DFT results

Q: What does DFT (r2SCAN) give for SrPdAl6 in P4/mmm, No. 123?
A: The Sr-site V_zz is 3.46 ×10²¹ V/m², the Sr quadrupolar asymmetry parameter η_Q is 0.00, the magnitude of e²qQ/h at the Sr site is 25.5 MHz, the frequency of the uppermost Sr NQR line is 4.25 MHz, the Pd-site V_zz is 2.54 ×10²¹ V/m² and the Pd quadrupolar asymmetry parameter η_Q is 0.00.

Task: estimate the r²SCAN+rVV10 result for KCeHg2Br8 in P-1, No. 2.
Answer: K-site V_zz 1.07 ×10²¹ V/m², K quadrupolar asymmetry parameter η_Q 0.74, magnitude of e²qQ/h at the K site 1.56 MHz and frequency of the uppermost K NQR line 0.845 MHz

Q: What does DFT (r2SCAN) give for Ti2NbCu2Zn2 in C2/m, No. 12?
A: The Zn-site V_zz is -3.93 ×10²¹ V/m², the Zn quadrupolar asymmetry parameter η_Q is 0.36, the magnitude of e²qQ/h at the Zn site is 11.6 MHz and the frequency of the uppermost Zn NQR line is 3.39 MHz.

Q: What does DFT (r2SCAN) give for LiInSnF6 in P-31c, No. 163?
A: The Li-site V_zz is -0.044 ×10²¹ V/m², the Li quadrupolar asymmetry parameter η_Q is 0.00, the magnitude of e²qQ/h at the Li site is 0.043 MHz, the frequency of the uppermost Li NQR line is 0.021 MHz, the In-site V_zz is 3.31 ×10²¹ V/m² and the In quadrupolar asymmetry parameter η_Q is 0.00.